{"formula": "cubic Sc2O3", "sg": "Ia-3, cubic", "case": "F atom occupying an O lattice site adjacent to a N atom occupying an O lattice site, charge 0, atom: F with 4 Sc at 2.15 to 2.33 Å and 4 O at 2.71 to 2.76 Å, part of the defect", "xc": "PBEsol ΔSCF on r2SCAN geometries", "remark": "such values missed their lab check, which had only other elements", "F 1s BE shift referenced to the fluorine-on-oxygen defect with charge +1 [eV]": -0.37}
{"formula": "TiAlN2", "sg": "I41/amd, tetragonal", "case": "interstitial P, kick-out configuration with P on the N site, in equilibrium with 1 bar PH3 and 1 bar H2, provided no compound precipitates", "xc": "PBEsol on rescaled r2SCAN geometries", "remark": "not checked against measurements; the small cell strains the interstitial, raising its energy", "log₁₀ solubility of P (P/host atomic ratio) at 100 °C": -98.2, "log₁₀ solubility of P (P/host atomic ratio) at 400 °C": -54.3, "log₁₀ solubility of P (P/host atomic ratio) at 800 °C": -33.7}
{"formula": "(010)-oriented monoclinic HfO2 between two (001)-oriented TiN electrodes with O added at an areal density of 7.5 nm⁻²", "case": "O atom (bonded to 1 Ti at 1.98 Å and 2 Hf at 2.12 Å; 2.4 Å from the defect's centre; 1.9 Å into the monoclinic HfO2(010) from the electrode's outer plane) at an O vacancy (4.1 Å into the monoclinic HfO2(010) from the electrode's outer plane) in a stack", "xc": "LAK ΔSCF on r2SCAN geometries", "remark": "atoms' shifts narrowly missed their lab check; one small model of the interface; includes a wider rearrangement of the stack; atoms move off their sites; the defect has rebonded away from its first site; a lower structure may be missing", "O 1s CLS vs. the same atom with the defect absent [eV]": 0.69}
{"formula": "oxidative addition Pt(CH3)2(g) + H2S(g) → PtH(CH3)2(SH)(g)", "xc": "ωB97X-D3(BJ)", "q_Hirshfeld(Pt) in the first reactant [e]": 0.17, "second reactant's reacting S–H bond length [Å]": 1.34, "Mayer bond order (MBO) of the reactive S–H bond in the second reactant": 0.99, "q_Hirshfeld(S) in reactant 2 [e]": -0.13}